First-principles data

formula; system; functional; remark; result
reaction of Cu(dmap)2 with OH in the gas phase to form Cu(CH3N(CH2)CH2CH(CH3)O)(dmap) + H2O; dmap: 1-dimethylamino-2-propoxide; PW6B95-D3(BJ)//ωB97X-D3(BJ); "the same calculation in ωB97M-V missed its lab check on activation energies; spin-contaminated"; activation enthalpy at 298 K (from separated reactants, singlet path) -28.6 kJ/mol
gas-phase oxidative addition Ir(EtCp)(CO) + HCl → IrH(EtCp)Cl(CO); -; PW6B95-D3(BJ)//ωB97X-D3(BJ); "the same calculation in ωB97M-V missed its lab check on activation energies; strong spin-orbit coupling is left out"; activation enthalpy at 298 K (from separated reactants, triplet path) 5.7 kJ/mol
the gas-phase protolysis SiBr3Cl + HCl → SiBr2Cl2 + HBr; -; PW6B95-D3(BJ)//ωB97X-D3(BJ); the same calculation in ωB97M-V missed its lab check on activation energies; activation enthalpy at 298 K (from separated reactants, singlet path) 154.2 kJ/mol
gas-phase reaction CH2CCHNH2 → CHCCHNH + H2; -; r2SCAN-D4//PBE0-D3(BJ); the same calculation in ωB97M-V missed its lab check on main-group barriers; activation enthalpy at 298 K (one step) 277.1 kJ/mol
gas-phase protolysis Ir(cod)Cp + HI → Ir(cod)I + CpH; cod: 1,5-cyclooctadiene; PW6B95-D3(BJ)//ωB97X-D3(BJ); "the same calculation in ωB97M-V missed its lab check on activation energies; the saddle lies below the separated products"; activation enthalpy at 298 K (from separated reactants, singlet path) 68.5 kJ/mol
Sn(CH3)3F + HF → Sn(CH3)2F2 + CH4 (gas-phase protonolysis); -; ωB97M-V//ωB97X-D3(BJ); this method missed its lab check on activation energies; activation enthalpy at 298 K (from separated reactants, singlet path) 68.3 kJ/mol
the gas-phase protolysis Ir(hfac)(CO)2 + HCl → IrCl(CO)2 + Hhfac; Hhfac: hexafluoroacetylacetone (enol), hfac: hexafluoroacetylacetonate; PW6B95-D3(BJ)//ωB97X-D3(BJ); "the same calculation in ωB97M-V missed its lab check on activation energies; the saddle lies below the separated products"; activation enthalpy at 298 K (from separated reactants, singlet path) 77.0 kJ/mol
Ir(Me-amd)(CO)2(g) + OH(g) → Ir(CH3NC(CH2)NCH3)(CO)2(g) + H2O(g); Me-amd: N,N'-dimethylacetamidinate; PBE0-D3(BJ)//ωB97X-D3(BJ); the same calculation in ωB97M-V missed its lab check on activation energies; activation enthalpy at 298 K (from separated reactants, doublet path) -25.8 kJ/mol
the gas-phase protolysis PtHCl(CO)2 + H2 → PtH2(CO)2 + HCl; -; r2SCAN-D4//ωB97X-D3(BJ); the same calculation in ωB97M-V missed its lab check on activation energies; activation enthalpy at 298 K (from separated reactants, singlet path) 113.5 kJ/mol
reaction of Ni(dmap)2 with OH in the gas phase to form Ni(CH3N(CH2)CH2CH(CH3)O)(dmap) + H2O; dmap: 1-dimethylamino-2-propoxide; PBE0-D3(BJ)//ωB97X-D3(BJ) (ωB97X-V for some structures); the same calculation in ωB97M-V missed its lab check on activation energies; activation enthalpy at 298 K (from separated reactants, doublet path) -59.6 kJ/mol
the gas-phase abstraction Rh(EtCp)(CO)2 + CH3 → Rh(cyclo[C(CH2CH2)CHCHCHCH])(CO)2 + CH4; -; r2SCAN-D4//ωB97X-D3(BJ); the same calculation in ωB97M-V missed its lab check on activation energies; activation enthalpy at 298 K (from separated reactants, doublet path) 39.5 kJ/mol
gas-phase addition reaction of OsO4 with CH3OH giving OsO3(CH3O)(OH); -; ωB97M-V//ωB97X-D3(BJ); not checked against measurements; activation enthalpy at 298 K (from separated reactants, singlet path) 99.3 kJ/mol
abstraction reaction In(CH3)3 + NH2 → In(CH2)(CH3)2 + NH3 in the gas phase; -; PBE0-D3(BJ)//ωB97X-D3(BJ); the same calculation in ωB97M-V missed its lab check on activation energies; activation enthalpy at 298 K (from separated reactants, doublet path) 5.9 kJ/mol
gas-phase formation of NiH(CH2CHCH2) and GeH3CH2CHCH2 from Ni(CH2CHCH2)2 and GeH4 via ligand exchange; -; ωB97M-V//ωB97X-D3(BJ); "not checked against measurements; the saddle lies below the separated products"; activation enthalpy at 298 K (from separated reactants, singlet path) 77.9 kJ/mol
the gas-phase ligand exchange Sb(N(CH3)2)3 + BH3 → SbH(N(CH3)2)2 + BH2N(CH3)2; -; ωB97M-V//ωB97X-D3(BJ); not checked against measurements; activation enthalpy at 298 K (from separated reactants, singlet path) -101.9 kJ/mol
the gas-phase protolysis MoCl3F2 + HF → MoCl2F3 + HCl; -; PW6B95-D3(BJ)//ωB97X-D3(BJ); "the same calculation in ωB97M-V missed its lab check on activation energies; the saddle lies below the separated products"; activation enthalpy at 298 K (from separated reactants, doublet path) -3.0 kJ/mol
gas-phase abstraction Mo((CH3)3CN)2Cl2 + CH3 → Mo(CH3C(CH2)(CH3)N)((CH3)3CN)Cl2 + CH4; -; PW6B95-D3(BJ)//ωB97X-D3(BJ); the same calculation in ωB97M-V missed its lab check on activation energies; activation enthalpy at 298 K (from separated reactants, doublet path) 41.1 kJ/mol
NbF5 + CH3SH → Nb(CH3S)F4 + HF (gas-phase protonolysis); -; PW6B95-D3(BJ)//ωB97X-D3(BJ); "the same calculation in ωB97M-V missed its lab check on activation energies; the saddle lies below the separated products"; activation enthalpy at 298 K (from separated reactants, singlet path) 31.7 kJ/mol
the gas-phase reaction MoCp2 + Si(OH)(CH3)(OSiH3)2 → MoH(OSi(CH3)(OSiH3)2)Cp2; "second reactant: a molecular model of a silanol beside a methyl; surface modeled: a low-k organosilicate"; PBE0-D3(BJ)//ωB97X-D3(BJ); not checked against measurements; activation enthalpy at 298 K (from separated reactants, triplet path) 75.5 kJ/mol
abstraction reaction Zn(CH3)2 + O → Zn(CH2)(CH3) + OH in the gas phase; -; CCSD(T)//ωB97X-D3(BJ); "the same calculation in ωB97M-V missed its lab check on activation energies; the saddle lies below the separated products; its basis overbinds saddles with such heavy atoms, so the barrier is probably too low"; activation enthalpy at 298 K (from separated reactants, triplet path) -47.4 kJ/mol
gas-phase ligand exchange SiF4 + Si(CH3)3[N(CH3)2] ⟶ SiF3N(CH3)2 + SiF(CH3)3; -; PBE0-D3(BJ)//ωB97X-D3(BJ); not checked against measurements; activation enthalpy at 298 K (from separated reactants, singlet path) 60.9 kJ/mol
the gas-phase abstraction ScCp2Cl + H → ScCp2 + HCl; -; r2SCAN-D4//ωB97X-D3(BJ); "the same calculation in ωB97M-V missed its lab check on activation energies; the saddle lies below the separated products"; activation enthalpy at 298 K (from separated reactants, doublet path) 27.7 kJ/mol
the gas-phase protolysis SiHBr3 + H2 → SiH2Br2 + HBr; -; PBE0-D3(BJ)//ωB97X-D3(BJ); the same calculation in ωB97M-V missed its lab check on activation energies; activation enthalpy at 298 K (from separated reactants, singlet path) 205.4 kJ/mol
abstraction reaction Si(CH3)4 + H → Si(CH2)(CH3)3 + H2 in the gas phase; -; PW6B95-D3(BJ)//ωB97X-D3(BJ); the same calculation in ωB97M-V missed its lab check on activation energies; activation enthalpy at 298 K (from separated reactants, doublet path) 28.1 kJ/mol